{"formula": "Nowotny–Juza LiZnP", "xc": "r2SCAN meta-GGA", "clamped-ion permittivity ε∞ computed with the r2SCAN functional": 8.77}
{"formula": "NaScSe₂", "sg": "Fd3̄m", "xc": "r2SCAN meta-GGA", "clamped-ion permittivity ε∞ computed with the r2SCAN functional": 6.41}
{"formula": "YAcPdSe₂S", "sg": "Cmcm", "xc": "r2SCAN meta-GGA", "clamped-ion permittivity ε∞ computed with the r2SCAN functional": 9.29}
{"formula": "K₂PtP₂", "sg": "Cmcm", "xc": "r2SCAN meta-GGA", "clamped-ion permittivity ε∞ computed with the r2SCAN functional": 8.24}
{"formula": "Sc₂CF₂", "sg": "R3̄m", "xc": "r2SCAN meta-GGA", "clamped-ion permittivity ε∞ computed with the r2SCAN functional": 6.25}
{"formula": "NaB₂F₇", "sg": "P1", "xc": "r2SCAN meta-GGA", "clamped-ion permittivity ε∞ computed with the r2SCAN functional": 1.62}
{"formula": "Tl₂ZnBr₄", "sg": "P2₁/m", "xc": "r2SCAN meta-GGA", "clamped-ion permittivity ε∞ computed with the r2SCAN functional": 4.18}
{"formula": "BaGa₂Te₄", "sg": "I422", "xc": "r2SCAN meta-GGA", "clamped-ion permittivity ε∞ computed with the r2SCAN functional": 7.73}
{"formula": "Sr₂SbI", "sg": "P6₃/mmc", "xc": "r2SCAN meta-GGA", "clamped-ion permittivity ε∞ computed with the r2SCAN functional": 5.64}
{"formula": "CaBe₂N₂", "sg": "I4/mcm", "xc": "r2SCAN meta-GGA", "clamped-ion permittivity ε∞ computed with the r2SCAN functional": 4.77}
{"formula": "LiLuO₂", "sg": "P3m1", "xc": "r2SCAN meta-GGA", "clamped-ion permittivity ε∞ computed with the r2SCAN functional": 3.46}
{"formula": "NaCaY2F9", "sg": "P63", "xc": "r2SCAN meta-GGA", "clamped-ion permittivity ε∞ computed with the r2SCAN functional": 2.32}
{"formula": "KScP₂O₆", "sg": "P6₃/mmc", "xc": "r2SCAN meta-GGA", "clamped-ion permittivity ε∞ computed with the r2SCAN functional": 2.97}
{"formula": "LiBO₂", "sg": "Pca2₁", "xc": "r2SCAN meta-GGA", "clamped-ion permittivity ε∞ computed with the r2SCAN functional": 2.81}
{"formula": "Sr2CdTeO6", "sg": "P21/c", "xc": "r2SCAN meta-GGA", "clamped-ion permittivity ε∞ computed with the r2SCAN functional": 3.85}
{"formula": "LuAsO₃", "sg": "R3̄", "xc": "r2SCAN meta-GGA", "clamped-ion permittivity ε∞ computed with the r2SCAN functional": 3.68}